## the reaction cyclo[C(CH3)(SiCl2)CHCHCHCH]* → cyclo[C(CH3)(SiCl)CHCHCHCH]* + Cl* on Si-terminated ZrSi2(021) (axes c < a < b)
rev-vdW-DF2 results
Si–Cl distance in the transition state, breaking bond: 2.70 Å
magnitude of the imaginary vibrational wavenumber at the saddle point, slab kept rigid: 77 cm-1
transition-state net Bader charge of the adsorbate: -1.75 e
change in forward activation energy on including zero-point energy: -0.02 eV

## the reaction SiH2Cl2* → SiH2Cl* + Cl* on Si-terminated Mo3Si(110) precovered with 5.9 I per nm², 1.35 nm² cell
rev-vdW-DF2 results
remark: the saddle has no imaginary mode on a rigid slab; the layer rearranges into a higher form than its reference, and a lower one may exist; DFT didn't follow the whole path
Si–Cl distance in the transition state, breaking bond: 3.05 Å
transition-state net Bader charge of the adsorbate: -0.62 e
change in forward activation energy on including zero-point energy: -0.03 eV

## SiH$_3$Cl(ads) → SiH$_3$(ads) + Cl(ads) on Me-amd-precovered (1.9 nm⁻²) Ni/Si-terminated NiSi(111), 1.54 nm² cell, Me-amd: N,N'-dimethylacetamidinate
rev-vdW-DF2 results
remark: the saddle has no imaginary mode on a rigid slab; the layer rearranges into a higher form than its reference, and a lower one may exist; the search may have missed a lower arrangement of the layer; a lower path, on which other bonds change too, may exist; the barrier may be too low, as DFT didn't follow the whole path; getting through the layer probably has a higher barrier
Si–Cl distance in the transition state, breaking bond: 3.86 Å
transition-state net Bader charge of the adsorbate: -0.82 e
change in forward activation energy on including zero-point energy: -0.03 eV

## elementary step SiCl$_2$F* → SiClF* + Cl* at the Co/Si-terminated (110) surface of CoSi$_2$
rev-vdW-DF2 results
Si–Cl distance in the transition state, breaking bond: 2.59 Å
magnitude of the imaginary vibrational wavenumber at the saddle point, slab kept rigid: 26 cm-1
transition-state net Bader charge of the adsorbate: -0.30 e
change in forward activation energy on including zero-point energy: -0.01 eV

## Cl elimination from cyclo[C(CH$_3$)(SiCl$_3$)CHCHCHCH]* to cyclo[C(CH$_3$)(SiCl$_2$)CHCHCHCH]* + Cl* on HfSi(210) with Si termination (axes b < c < a)
rev-vdW-DF2 results
Si–Cl distance in the transition state, breaking bond: 2.71 Å
magnitude of the imaginary vibrational wavenumber at the saddle point, slab kept rigid: 106 cm-1
transition-state net Bader charge of the adsorbate: -1.53 e
change in forward activation energy on including zero-point energy: -0.04 eV